{"compound": "Be2SnP2Se", "space_group": "I-4m2", "method": "DFT (r2SCAN)", "shear modulus [GPa]": 54, "elastic modulus (E) [GPa]": 131}
{"compound": "AcAs", "space_group": "Fm-3m, No. 225", "method": "r2SCAN+rVV10", "shear modulus [GPa]": 42, "elastic modulus (E) [GPa]": 104}
{"compound": "AgOSc3", "space_group": "Pm-3m, No. 221", "method": "DFT (r2SCAN)", "shear modulus [GPa]": 71, "elastic modulus (E) [GPa]": 175}
{"compound": "Bi2La2O7Sc2Sr3", "space_group": "I4/mmm, No. 139", "method": "DFT (r2SCAN)", "shear modulus [GPa]": 37, "elastic modulus (E) [GPa]": 96}